Calculated properties

[r2SCAN] BaRhF5 [P212121], at 300 K: wavenumber below which vibrational modes carry 50% of the heat current = 43 cm-1, wavenumber below which vibrational modes carry 90% of the heat current = 108 cm-1
[r2SCAN] α-Ce2S3 [Pnma], at 300 K: wavenumber below which vibrational modes carry 50% of the heat current = 51 cm-1, wavenumber below which vibrational modes carry 90% of the heat current = 124 cm-1
[r2SCAN] geikielite (MgTiO3) [R-3], at 600 K: wavenumber below which vibrational modes carry 50% of the heat current = 104 cm-1, wavenumber below which vibrational modes carry 90% of the heat current = 309 cm-1
[r²SCAN+U] LiBaMnO3 [Cmcm], at 300 K: wavenumber below which vibrational modes carry 50% of the heat current = 70 cm-1, wavenumber below which vibrational modes carry 90% of the heat current = 289 cm-1
[r2SCAN] defect chalcopyrite CdGa2S4 [I-4], at 600 K: wavenumber below which vibrational modes carry 50% of the heat current = 37 cm-1, wavenumber below which vibrational modes carry 90% of the heat current = 67 cm-1
[r2SCAN] Lu2S3 [R-3c], at 300 K: wavenumber below which vibrational modes carry 50% of the heat current = 36 cm-1, wavenumber below which vibrational modes carry 90% of the heat current = 97 cm-1
[r²SCAN+U] BaTb2NiO5 [Immm], at 300 K: wavenumber below which vibrational modes carry 50% of the heat current = 65 cm-1, wavenumber below which vibrational modes carry 90% of the heat current = 270 cm-1
[r²SCAN+U+rVV10] VBr3 [P-1], at 300 K: wavenumber below which vibrational modes carry 50% of the heat current = 38 cm-1, wavenumber below which vibrational modes carry 90% of the heat current = 100 cm-1
[r2SCAN] half-Heusler HoNiBi, at 600 K: wavenumber below which vibrational modes carry 50% of the heat current = 65 cm-1, wavenumber below which vibrational modes carry 90% of the heat current = 117 cm-1
[r2SCAN] calcium ferrite-type CaAl2O4 [Pnma], at 600 K: wavenumber below which vibrational modes carry 50% of the heat current = 160 cm-1, wavenumber below which vibrational modes carry 90% of the heat current = 369 cm-1
[r2SCAN] K2PtC2 [P-3m1], at 600 K: wavenumber below which vibrational modes carry 50% of the heat current = 57 cm-1, wavenumber below which vibrational modes carry 90% of the heat current = 453 cm-1
[r2SCAN] YPtSb [F-43m], at 300 K: wavenumber below which vibrational modes carry 50% of the heat current = 43 cm-1, wavenumber below which vibrational modes carry 90% of the heat current = 126 cm-1
[r²SCAN+rVV10] AuAsSe [Pca21], at 300 K: wavenumber below which vibrational modes carry 50% of the heat current = 35 cm-1, wavenumber below which vibrational modes carry 90% of the heat current = 78 cm-1
[r²SCAN+U] Ag2NiMnO4 [P2/m], at 300 K: wavenumber below which vibrational modes carry 50% of the heat current = 85 cm-1, wavenumber below which vibrational modes carry 90% of the heat current = 254 cm-1
[r2SCAN] BiAl2SbO8 [Cmmm], at 600 K: wavenumber below which vibrational modes carry 50% of the heat current = 89 cm-1, wavenumber below which vibrational modes carry 90% of the heat current = 285 cm-1
[r2SCAN] BaRuTeO6 [P312], at 300 K: wavenumber below which vibrational modes carry 50% of the heat current = 62 cm-1, wavenumber below which vibrational modes carry 90% of the heat current = 179 cm-1